Compound; Space group; Method; Remark; net spin moment [μB/atom]
V2Re; I4/mmm; DFT (LDA); -; 0.00
Zn7AlOF15; Pmm2; r²SCAN+rVV10; -; 0.00
V3O; C2/m; DFT (r2SCAN); -; 0.00
Nd2Zn2SbAsO2; P2/m; hybrid DFT (HSE06); 4f moments left out; 0.00
A-site-ordered perovskite YCu3V4O12; -; DFT (r2SCAN); -; 0.10
Sr3As4Te4; Pmn21; r²SCAN+rVV10; -; 0.00
KPd3GeSi; P-6m2; DFT (r2SCAN); -; 0.00
tetragonal copper(I) sulfide; -; r²SCAN+rVV10; -; 0.00
RbTi3N4; R-3m; DFT (r2SCAN); -; 0.00
Zr25Pd3Ge12; P63/mcm; DFT (r2SCAN); -; 0.00
La3AuN; Pnma; DFT (r2SCAN); -; 0.00
GaCl (gallium monochloride); Cmcm; optB86b-vdW; -; 0.00
CaY2HfSe6; C2/m; r²SCANh; -; 0.00
LiGd2SiB3O10; P-1; DFT (r2SCAN); -; 0.00
LaAgTe2; R-3m; r²SCAN+rVV10; -; 0.00
CuCdGeO4; P4122; r²SCANh; -; 0.00